First-principles data

Formula	Space group	System	Functional	Result
Ta2Mo3	I4/mmm	neutral Mo vacancy (14-fold site), 25-atom cell, Mo-rich	DFT-PBEsol	formation enthalpy 4.09 eV
Ag4CuIn3	P3m1	-	DFT (LDA)	density of states N(E) averaged over approximately E$_F$ ± 0.2 eV 0.318 states/eV per atom
AgCu$_2$MnSe$_4$	I-42m	-	PBEsol+DMFT	long-time d-shell moment in the paramagnet (maximum over sites) 2.776 Bohr magnetons; max. d-shell μ$_{inst}$ 3.170 Bohr magnetons
HfZrCoAs (001)	P2$_1$/m	film 14.0 angstroms in thickness	mBEEF	work function φ 2.64 eV